DFT results

Q: What does LDA on r²SCAN+rVV10 geometries give for a freestanding (001)-oriented antipolar Pbca ZrO<sub>2</sub> thin film with a thickness of 6 cation layers (hkl for a 10.1 × 5.3 × 5.1 Å cell, adsorbate-free, 1 Zr → Sr substitution + 1 O vacancy per 53 Å² cell, Sr in cation layer 1 from the surface) (remark: the same calculation in r2SCAN+rVV10 missed its lab check; the doped film is only metastable with the dopants in the middle; includes a rearrangement of a face with the dopants in the middle)?
A: The E<sub>seg</sub> (vs. film center, < 0 favorable) is -1.791 eV per Sr.